Within LDA, WNbS3Te (#156) (remark: doubtful) is found to have a density of states within about 0.4 eV of the Fermi level of 0.482 states/eV per atom. Within r2SCAN, neutral antisite W on the Nb sublattice in NbWS4 (#187) (24-atom cell) (remark: doubtful) is found to have a density of states within about 0.4 eV of the Fermi level of 0.262 states/eV per atom. Within PBEsol, Ni substituting for Co (next to 4 Co) in Co23B6 (Fm-3m) (1 in 23) is found to have a density of states within about 0.4 eV of the Fermi level of 1.127 states/eV per atom, a spin polarisation near the Fermi level of -53.78 %, a net spin moment of the cell of 26.2 μB and a largest spin moment on one atom of 1.884 μB. HfZrTiN3 (#156) was studied in PBE, where its density of states within about 0.4 eV of the Fermi level equals 0.368 states/eV per atom. Hg on the In site (next to 9 Al, 4 Cu and 2 In) in CuInAl (#38) (25% Hg) was studied in r2SCAN, where its density of states within about 0.4 eV of the Fermi level equals 0.336 states/eV per atom. Within optB88-vdW, 1T-TiSe2 (#164) is found to have a density of states within about 0.4 eV of the Fermi level of 0.352 states/eV per atom. Si4C3Ge (#115) was studied in r2SCAN, where its density of states within about 0.4 eV of the Fermi level equals 0.138 states/eV per atom. MoN (#194) was studied in rSCAN, where its density of states within about 0.4 eV of the Fermi level equals 0.410 states/eV per atom. Within vdW-DF-cx, a neutral H interstitial in In (R-3m) (27-atom cell) is found to have a density of states within about 0.4 eV of the Fermi level of 0.449 states/eV per atom. Sr2TiMnO6 (P4/mmm) was studied in PBEsol (remark: doubtful), where its density of states within about 0.4 eV of the Fermi level equals 0.070 states/eV per atom and its spin polarisation near the Fermi level equals 83.71 %. Td-WTe2 was studied in r²SCAN+rVV10, where its density of states within about 0.4 eV of the Fermi level equals 0.249 states/eV per atom. SnBi2Se2S (#44) was studied in SCAN, where its density of states within about 0.4 eV of the Fermi level equals 0.454 states/eV per atom. Within r2SCAN, Cd substituting for Ir in LaIrGe (I41md) (1 in 10) is found to have a density of states within about 0.4 eV of the Fermi level of 0.612 states/eV per atom. Within PBE, Hf on the Zr site in tetragonal ZrAl3 (10% Hf) is found to have a density of states within about 0.4 eV of the Fermi level of 0.280 states/eV per atom. Within r²SCAN+rVV10, SnPtSSe3 (P3m1) (remark: doubtful: the average over energy may be far from the value at the Fermi level itself, and can even change the other way) is found to have a density of states within about 0.4 eV of the Fermi level of 0.089 states/eV per atom. Within PBEsol, a neutral Ag vacancy defect in Na3AgIn2 (#227) (24-atom cell) (remark: doubtful: the average over energy may be far from the value at the Fermi level itself, and can even change the other way) is found to have a density of states within about 0.4 eV of the Fermi level of 0.357 states/eV per atom.